Computed values

CaZn₂O₃ (P6₃mc, #186) by DFT (r2SCAN) => lowest optical-branch frequency at the BZ center (negative for an imaginary mode) 22.74 cm^-1, average κL at 300 K 11.11 W/m·K, κph(300 K) perpendicular to the c axis 12.91 W/m·K, phonon thermal conductivity along the c-axis at 300 K 7.513 W/m·K, isotropic average of the lattice thermal conductivity tensor at 300 K in the absence of isotopic disorder 11.49 W/m·K
LiTaN₂ (I4̄2d, #122) by PET-MAD-S 1.6 (machine-learned potential) => lowest optical-branch frequency at the BZ center (negative for an imaginary mode) 164.2 cm^-1